DFT results

## zirconium niobium oxide (ZrNbO4) (P4/mmm, #123)
LDA results
density of states within about 0.2 eV of the Fermi level: 0.734 states/eV per atom

## ordered Ga0.75Al0.25 (P-6m2, #187)
PBE results
remark: doubtful
density of states within about 0.2 eV of the Fermi level: 0.415 states/eV per atom
mean Fermi velocity: 12.85 10⁵ m/s

## TaMoSeTe3, sheet, +2% uniaxial strain in its plane, at right angles to a shortest lattice vector, other dimensions held
PBEsol results
density of states within about 0.2 eV of the Fermi level: 0.847 states/eV per atom
energy relative to the unstrained cell: 3.531 meV/atom
uniaxial stress, positive in tension: 1.647 N/m

## BaSrMgReO6 (F-43m, #216), [001] axis strained uniaxially by -0.75%
PW91 results
density of states within about 0.2 eV of the Fermi level: 0.390 states/eV per atom
spin polarisation near the Fermi level: 76.81 %
largest spin moment on one atom: 0.655 μB

## lanthanum iron cobalt silicide (La2FeCoSi2) (P-4m2, #115)
LDA results
remark: doubtful: the average over energy may be far from the value at the Fermi level itself, and can even change the other way
density of states within about 0.2 eV of the Fermi level: 0.483 states/eV per atom

## HfNbCN (R3m), +3% uniaxial strain along [1-100], other dimensions held
PBE results
density of states within about 0.2 eV of the Fermi level: 0.354 states/eV per atom
mean Fermi velocity: 6.319 10⁵ m/s
energy relative to the unstrained cell: 15.78 meV/atom
uniaxial stress, positive in tension: 13.89 GPa

## ordered PdNiGe0.5Si1.5 (Pm, #6), +1.5% biaxial strain parallel to (010), zero out-of-plane strain
r2SCAN results
density of states within about 0.2 eV of the Fermi level: 0.270 states/eV per atom
energy relative to the unstrained cell: 6.624 meV/atom
mean in-plane stress, positive in tension: 4.880 GPa

## copper arsenide (Cu3As) (Pm-3m, #221)
PBE results
density of states within about 0.2 eV of the Fermi level: 0.296 states/eV per atom